DFT results

* MgCd3S2Te2 (Fmm2): DFT-PBEsol volume 28.7 Å³/atom